Computed values

At the DFT (r2SCAN) level, Pt replacing In in monoclinic ordered In0.125Al0.875N (space group Cm) (ordered alloy) shows a minimum Pt–N interatomic distance in charge state -1 of 2.06 Å, a Pt off-site displacement, q = -1 of 0.34 Å, a minimum Pt–N interatomic distance in charge state -2 of 2.06 Å, a Pt off-site displacement, q = -2 of 0.52 Å, a minimum Pt–N interatomic distance in charge state -3 of 2.08 Å and a Pt off-site displacement, q = -3 of 0.58 Å.